DFT results

With r2SCAN+rVV10, we obtain for dicarbonyl(cyclopentadienyl)(ethyl)ruthenium adsorbed on OH-terminated amorphous Ta$_2$O$_5$ (4.7 OH nm⁻²) (lateral cell area: 1.27 nm²) (remark: one patch of a glass that a learned potential made; the slab has a lower form) a nearest-neighbor distance from the molecule's O to surface H of 2.04 Å and a net charge of the adsorbed molecule by Bader charge analysis of 0.03 e. With r2SCAN+rVV10, we obtain for H2O adsorbed on a full inhibitor layer of ethanol (bound by EtOH + OH* → C2H5O* + H2O; 3.4 per nm²) on OH-terminated amorphous SiO$_2$ (4.1 OH nm⁻²) (lateral cell area: 1.45 nm²) (remark: one patch of a glass that a learned potential made; the slab has a lower form) a nearest-neighbor distance from the molecule's O to surface H of 1.69 Å, a nearest-neighbor distance from the molecule's H to surface O of 1.85 Å and a net charge of the adsorbed molecule by Bader charge analysis of 0.00 e. With r2SCAN+rVV10, we obtain for Mo(CO)6 adsorbed on a full inhibitor layer of methanethiol (bound by MeSH + OH* → CH3S* + H2O; 4.5 per nm²), less one molecule per cell, on OH-terminated amorphous Al$_2$O$_3$ (7.2 OH nm⁻²) (lateral cell area: 1.11 nm²) (remark: one patch of a glass that a learned potential made; the slab has a lower form) a nearest-neighbor distance from the molecule's O to surface H of 2.09 Å, an elevation of the precursor's Mo above the highest non-hydrogen atom of the undisturbed layer of 0.6 Å and a net charge of the adsorbed molecule by Bader charge analysis of -0.07 e. With r2SCAN+rVV10, we obtain for MoO2Cl2 adsorbed on a full inhibitor layer of 2,2,6,6-tetramethyl-3,5-heptanedione (enol) (bound by Hthd + NH2* → C11H19O2* + NH3; 1.7 per nm²), less one molecule per cell, on amorphous Si$_3$N$_4$, surface groups: 4.3 NH$_2$/nm² + 4.3 NH/nm² (lateral cell area: 1.16 nm²) (remark: one patch of a glass that a learned potential made; the reference layer relaxed to a lower form; the slab has a lower form) a nearest-neighbor distance from the molecule's O to surface H of 2.20 Å, a nearest-neighbor distance from the molecule's Cl to surface H of 2.36 Å, a nearest-neighbor distance from the molecule's Mo to surface N of 2.27 Å, an elevation of the precursor's Mo above the highest non-hydrogen atom of the undisturbed layer of -3.1 Å and a net charge of the adsorbed molecule by Bader charge analysis of -0.25 e.